Within rev-vdW-DF2, HfZr2SSe3Te2 in Cm is found to have a formation energy of -1.25 eV per atom.
Within MACE-MPA-0 (machine-learned potential), tetragonal Sc<sub>4</sub>ZrRu<sub>5</sub> in P4/mmm, No. 123 is found to have a formation energy of -0.58 eV per atom.
Within r2SCAN meta-GGA, trigonal barium nitride hydride in P-3m1, No. 164 is found to have a formation energy of -0.71 eV per atom.
orthorhombic TaNb<sub>2</sub>Mo<sub>3</sub> in Cmm2, No. 35 was studied in HSE06 hybrid DFT (remark: doubtful: it includes the strain energy of another functional's geometry), where its formation energy equals -0.07 eV per atom.
Within r²SCAN+D3(BJ), triclinic TaVSn<sub>2</sub>Se<sub>8</sub> in P-1, No. 2 is found to have a formation energy of -0.63 eV per atom.
Within HSE06 hybrid DFT, orthorhombic CaLaSi<sub>2</sub> in Cmcm, No. 63 (remark: doubtful: it includes the strain energy of another functional's geometry) is found to have a formation energy of -0.67 eV per atom.
Within optB88-vdW, rhombohedral Zr<sub>6</sub>RuIn in R-3, No. 148 (remark: doubtful: it includes the strain energy of another functional's geometry) is found to have a formation energy of -0.22 eV per atom.
monoclinic Cu<sub>2</sub>HgGeS<sub>3</sub>Te in Cm, No. 8 was studied in r2SCAN meta-GGA, where its formation energy equals -0.31 eV per atom.